1. Rb2NaCoH6 (P-3m1), +1.2% shear strain between [0001] and [1-100]: hybrid DFT (HSE06) mean nearest-neighbor separation 1.886 Å, minimum distance from Rb to its nearest neighbors 2.817 Å, longest Rb–X distance (X = first-shell neighbor) 3.012 Å
2. TaSn (I4/mmm), on the lattice of VSn: DFT (r2SCAN) mean nearest-neighbor separation 2.681 Å, mean bond length between the Ta site and its 13 nearest neighbours 2.917 Å
3. SrVAsO6 (P312), on the lattice of BaVAsO6: hybrid DFT (HSE06) mean nearest-neighbor separation 1.935 Å, mean bond length between the Sr site and its 6 nearest neighbours 2.661 Å
4. La2AsN (P4/mmm), +2.4% uniaxial strain along [110], other dimensions held: DFT (r2SCAN) mean nearest-neighbor separation 2.908 Å, minimum distance from La to its nearest neighbors 2.908 Å, longest La–X distance (X = first-shell neighbor) 2.978 Å
5. Fe2CoCuB4 (Imm2), -2.4% uniaxial strain along [100], other dimensions held: DFT-PBEsol mean nearest-neighbor separation 1.931 Å, minimum distance from Fe to its nearest neighbors 1.994 Å, longest Fe–X distance (X = first-shell neighbor) 2.135 Å
6. NaScAs2O7 (C2), +2% biaxial strain in the (001) plane, other dimensions held: hybrid DFT (HSE06) mean nearest-neighbor separation 1.783 Å, minimum distance from As to its nearest neighbors 1.673 Å, longest As–X distance (X = first-shell neighbor) 1.767 Å
7. YAg3Sb2 (P-3m1), on the lattice of LaAg3Sb2: DFT-PBEsol mean nearest-neighbor separation 2.890 Å, mean bond length between the Y site and its 6 nearest neighbours 3.158 Å
8. RuCuAl3 (I4mm), +4.5% shear strain between [110] and [001]: DFT (r2SCAN) mean nearest-neighbor separation 2.511 Å, minimum distance from Ru to its nearest neighbors 2.511 Å, longest Ru–X distance (X = first-shell neighbor) 3.123 Å
9. Ru7Co (Fm-3m), +1.6% biaxial strain in the (001) plane, other dimensions held: DFT (r2SCAN) mean nearest-neighbor separation 2.672 Å, minimum distance from Ru to its nearest neighbors 2.672 Å, longest Ru–X distance (X = first-shell neighbor) 2.693 Å
10. Ga3Sb4BN8 (P3m1), on the lattice of Ga3Al4BN8: DFT (r2SCAN) mean nearest-neighbor separation 1.842 Å, mean bond length between the Sb site and its 4 nearest neighbours 2.053 Å
11. iron trigallide (P4_2/mnm), +6.75% shear strain between [100] and [001]: DFT (r2SCAN) mean nearest-neighbor separation 2.352 Å, minimum distance from Ga to its nearest neighbors 2.330 Å, longest Ga–X distance (X = first-shell neighbor) 2.558 Å
12. Hf2WAl2Ga (C2/m), +4.5% shear strain between [001] and [010]: DFT (r2SCAN) mean nearest-neighbor separation 2.742 Å, minimum distance from W to its nearest neighbors 2.623 Å, longest W–X distance (X = first-shell neighbor) 2.684 Å
13. Na4BaAs2 (R-3m), +3% biaxial strain in the (10-10) plane, other dimensions held: hybrid DFT (HSE06) mean nearest-neighbor separation 3.056 Å, minimum distance from Ba to its nearest neighbors 3.566 Å, longest Ba–X distance (X = first-shell neighbor) 3.740 Å
14. NiPtIn3 (P2/m), on the lattice of PtAuIn3: DFT (r2SCAN) mean nearest-neighbor separation 2.812 Å, mean bond length between the Ni site and its 10 nearest neighbours 2.905 Å
15. LaFe3O4 (Pm-3n), on the lattice of LaAg3O4: DFT (r2SCAN) mean nearest-neighbor separation 2.223 Å, mean bond length between the Fe site and its 4 nearest neighbours 2.162 Å
16. Ru3PtNi2 (Pmma), on the lattice of Fe3PtNi2: DFT-PBEsol mean nearest-neighbor separation 2.503 Å, mean bond length between the Ru site and its 12 nearest neighbours 2.548 Å
17. GeSi3 (P3m1), on the lattice of SnSi3: DFT (r2SCAN) mean nearest-neighbor separation 2.468 Å, mean bond length between the Ge site and its 4 nearest neighbours 2.494 Å
18. Hf3Nb3Pt2 (Pmm2), -4.5% uniaxial strain along [010], other dimensions held: DFT (r2SCAN) mean nearest-neighbor separation 2.651 Å, minimum distance from Nb to its nearest neighbors 2.598 Å, longest Nb–X distance (X = first-shell neighbor) 3.218 Å
19. Sr3SiO (Pnma), +6.75% shear strain between [010] and [001]: DFT (r2SCAN) mean nearest-neighbor separation 2.669 Å, minimum distance from Sr to its nearest neighbors 2.538 Å, longest Sr–X distance (X = first-shell neighbor) 2.600 Å
20. ScNbBi (I4/mmm), on the lattice of ScZrBi: DFT (r2SCAN) mean nearest-neighbor separation 3.008 Å, mean bond length between the Nb site and its 12 nearest neighbours 3.141 Å
21. Ti3Cr5 (Im-3m), on the lattice of V3Cr5: DFT-PBEsol mean nearest-neighbor separation 2.477 Å, mean bond length between the Ti site and its 8 nearest neighbours 2.477 Å
22. ordered GaTe0.375Se0.625 (P3m1), +4.5% biaxial strain in the (0001) plane, other dimensions held: r2SCAN+D3(BJ) mean nearest-neighbor separation 2.520 Å, minimum distance from Te to its nearest neighbors 2.661 Å, longest Te–X distance (X = first-shell neighbor) 2.664 Å
23. ordered ZnSe0.25Te0.5S0.25 (Cm), +1.6% uniaxial strain along [001], other dimensions held: hybrid DFT (HSE06) mean nearest-neighbor separation 2.485 Å, minimum distance from Zn to its nearest neighbors 2.380 Å, longest Zn–X distance (X = first-shell neighbor) 2.686 Å
24. La2BiTe (Cmme), +1.5% biaxial strain in the (001) plane, other dimensions held: DFT (r2SCAN) mean nearest-neighbor separation 3.309 Å, minimum distance from Te to its nearest neighbors 3.306 Å, longest Te–X distance (X = first-shell neighbor) 3.362 Å
25. HfZr2S2Te4 (Cm), +2.4% biaxial strain in the (001) plane, other dimensions held: r2SCAN+D3(BJ) mean nearest-neighbor separation 2.709 Å, minimum distance from Zr to its nearest neighbors 2.552 Å, longest Zr–X distance (X = first-shell neighbor) 2.935 Å
26. MoTa2Se3Te3 (P3m1), on the lattice of MoPt2Se3Te3: r2SCAN+rVV10 mean nearest-neighbor separation 2.681 Å, mean bond length between the Ta site and its 6 nearest neighbours 2.668 Å
27. ScSbGa2O6 (R3), on the lattice of ScSbIn2O6: DFT (r2SCAN) mean nearest-neighbor separation 1.958 Å, mean bond length between the Ga site and its 6 nearest neighbours 2.159 Å
28. Te3As4 (R-3m), +3% uniaxial strain along [0001], other dimensions held: r2SCAN+D3(BJ) mean nearest-neighbor separation 2.769 Å, minimum distance from As to its nearest neighbors 2.597 Å, longest As–X distance (X = first-shell neighbor) 2.969 Å
29. V5Ge (P-62m), on the lattice of Ti5Ge: DFT (r2SCAN) mean nearest-neighbor separation 2.829 Å, mean bond length between the V site and its 12 nearest neighbours 2.857 Å
30. Mo2VReS8 (Imm2), +2.4% biaxial strain in the (010) plane, other dimensions held: r2SCAN+D3(BJ) mean nearest-neighbor separation 2.391 Å, minimum distance from Re to its nearest neighbors 2.387 Å, longest Re–X distance (X = first-shell neighbor) 2.393 Å
31. ScSbSeTe2, sheet: DFT-PBEsol mean nearest-neighbor separation 2.833 Å, out-of-plane distance between the outermost atoms 6.854 Å, a 4.097 Å, mean bond length between the Sc site and its 6 nearest neighbours 2.833 Å
32. VCo3 (I4/mmm), on the lattice of VPd3: DFT (r2SCAN) (remark: doubtful) mean nearest-neighbor separation 2.726 Å, mean bond length between the Co site and its 12 nearest neighbours 2.735 Å